methylated a-SiO<sub>2</sub> slab modeling SiOCH, bearing 2.8 Si-CH<sub>3</sub> groups and 1.4 OH groups per nm², 1,2-ethanedithiol adsorbed, A = 1.45 nm², P = 10 Pa | transition-state theory on r2SCAN+rVV10 (remark: not checked against measurements; one patch of a glass that a learned potential made; the slab may have a lower form) | log10 of the equilibrium fractional coverage by the intact molecule, ignoring reactions (250 °C): -5.4